First-principles data

Formula, Symmetry, Functional, Reflectance dip wavelength [nm], Reflectivity at the dip [%]
tetragonal Al2CuSe4, P-42m, r²SCAN, 720, 9
tetragonal LaMg4Sr3, P4/mmm, r²SCAN, 410, 51
tetragonal CaCoGa5, P4/mmm, r²SCAN, 630, 57
cubic BaIrZn3, Pm-3m, r²SCAN, 710, 17
rhombohedral Au4HfSc3, R-3m, r²SCAN, 480, 28
La2Pd4InSi3, P-4m2, r²SCAN, 390, 31
tetragonal InTeZr, P4/nmm, r²SCAN, 650, 37
monoclinic CN2S3Y6, C2/m, r²SCAN, 660, 11
orthorhombic Al4YZn, Cmcm, r²SCAN, 620, 65
orthorhombic CuZn3, Pmmn, r²SCAN, 660, 33
tetragonal GeIr4TiZn2, P4/mmm, r²SCAN, 400, 49
monoclinic Ag2AlZn2, C2/c, r²SCAN, 740, 56
tetragonal BaLaMn2O5, P4/mmm, r²SCAN+U, 740, 6
Sc5Ru6Sb, Immm, r²SCAN, 720, 36
rhombohedral AgAu6Ba2Si, R-3m, r²SCAN, 560, 48
cubic Fe2TaZn, Fm-3m, r²SCAN, 480, 44
monoclinic HPtTh, P21/m, r²SCAN, 610, 42
tetragonal BiMgRu, I4/mmm, r²SCAN, 490, 40
cubic BeRu2Ta, Fm-3m, r²SCAN, 430, 43
cubic AgBaMgSr, F-43m, r²SCAN, 650, 30
tetragonal ReSc2Si2, P4/mbm, r²SCAN, 540, 46
orthorhombic Sc3Se4Y, Cmmm, r²SCAN, 420, 6
tetragonal Pt2SrZr2, I4/mmm, r²SCAN, 660, 40
orthorhombic Ga8Ni3Rh2, Cmmm, r²SCAN, 470, 43
tetragonal CCaCuFe, P4/nmm, r²SCAN, 550, 44
orthorhombic MoRhV6, Cmmm, r²SCAN, 450, 56
hexagonal S2V, P63mc, r²SCAN+rVV10, 420, 27
trigonal Cu3Ni4Ti2, P-3m1, r²SCAN, 480, 54
tetragonal CuLa2Pd4Sn3, P-4m2, r²SCAN, 400, 32
trigonal Pt2SrZn2Zr, P-3m1, r²SCAN, 480, 44
tetragonal CaGaRh, P4/nmm, r²SCAN, 410, 43
monoclinic C3S6Ta6Zr, C2/m, r²SCAN, 440, 30